## bare monoclinic HfO2(-111), surface Hf atom (bonded to 6 O, and to O of the adsorbate; 1.4 Å below the adsorbate-free surface's top heavy atom; one of 2 alike) beside reacted EtCOOH (split into C3H5O2 (on Hf) and H (on O)), coverage 0.76 per nm²
PBEsol ΔSCF on r2SCAN+rVV10 geometries results
remark: its lab check passed, but had no case like this; other products may be lower; less sure for a transition metal in a compound
Hf 4f7/2 relative binding energy (substrate line set to zero): -0.02 eV